We ran r2SCAN+rVV10 with HSE06 band edges on interstitial Sb in Na2AuSb (Cmcm) and found that its transition level above valence band (+1/0) is 0.61 eV and its transition level below conduction band (+1/0) is 0.06 eV.
We ran DFT-HSE06 on a Hg-on-Cd antisite defect (Hg<sub>Cd</sub>) in ordered Hg<sub>0.75</sub>Cd<sub>0.25</sub>S (I-42m) and found that its transition level above valence band (+2/0) is 0.05 eV and its transition level below conduction band (+2/0) is 0.77 eV.
When O on As's site in MgAs2 (I4122) is calculated with DD-RSH-CAM, the transition level above valence band (+1/0) is 0.56 eV, the transition level below conduction band (+1/0) is 1.03 eV, the transition level above valence band (0/-1) is 0.75 eV and the transition level below conduction band (0/-1) is 0.84 eV.
When Te-site F (F<sub>Te</sub>) in ordered Hg<sub>0.5</sub>Cd<sub>0.5</sub>Te (P-4m2) is calculated with DFT-HSE06, the transition level above valence band (+1/0) is 0.72 eV and the transition level below conduction band (+1/0) is 0.00 eV.
We ran DFT-HSE06 on Zn on Cu's site in Cu2ZnSnSe4 (I-42m) and found that its transition level above valence band (+1/0) is 0.60 eV and its transition level below conduction band (+1/0) is 0.01 eV.
We ran r2SCAN with HSE06 band edges on N-site O (O<sub>N</sub>) in BeCN<sub>2</sub> (I-42d) (remark: further charges may be stable) and found that its transition level above valence band (+1/-1) is 3.01 eV and its transition level below conduction band (+1/-1) is 2.79 eV.
When a Cu-on-Ta antisite defect (Cu<sub>Ta</sub>) in rubidium copper tantalum selenide Rb<sub>2</sub>CuTaSe<sub>4</sub> (Fddd) is calculated with r2SCAN+rVV10 with HSE06 band edges, the transition level above valence band (+1/0) is 0.47 eV, the transition level below conduction band (+1/0) is 2.44 eV, the transition level above valence band (-1/-2) is 2.12 eV and the transition level below conduction band (-1/-2) is 0.79 eV.
We ran DFT-HSE06 on a vacancy on the La sublattice (V<sub>La</sub>) in potassium lanthanum telluride KLaTe<sub>2</sub> (R-3m) (remark: further charges may be stable) and found that its transition level above valence band (-1/-3) is 1.14 eV and its transition level below conduction band (-1/-3) is 1.06 eV.
We ran r2SCAN+rVV10 with HSE06 band edges on a vacancy on the S sublattice (V<sub>S</sub>) in alpha-La<sub>2</sub>S<sub>3</sub> (Wyckoff 4c, x = 0.37, y = 0.25, z = 0.57) (remark: further charges may be stable) and found that its transition level above valence band (+2/+1) is 1.65 eV, its transition level below conduction band (+2/+1) is 0.08 eV, its transition level above valence band (+1/0) is 1.71 eV and its transition level below conduction band (+1/0) is 0.02 eV.
We ran r2SCAN with HSE06 band edges on O on N's site in CaSiN2 (Pbca) (site 8c at 0.2 0.57 0.41) (remark: further charges may be stable) and found that its transition level above valence band (+1/-1) is 3.89 eV and its transition level below conduction band (+1/-1) is 0.85 eV.
When a Cd-on-Ge antisite defect (Cd<sub>Ge</sub>) in CdGeN<sub>2</sub> (Pna2<sub>1</sub>) is calculated with r2SCAN with HSE06 band edges (remark: further charges may be stable), the transition level above valence band (-1/-2) is 1.80 eV and the transition level below conduction band (-1/-2) is 0.47 eV.
When Ga-site Co (Co<sub>Ga</sub>) in wurtzite GaN is calculated with r2SCAN with HSE06 band edges, the transition level above valence band (+2/+1) is 0.38 eV, the transition level below conduction band (+2/+1) is 2.81 eV, the transition level above valence band (+1/0) is 0.69 eV, the transition level above valence band (0/-1) is 1.80 eV and the transition level below conduction band (0/-1) is 1.40 eV.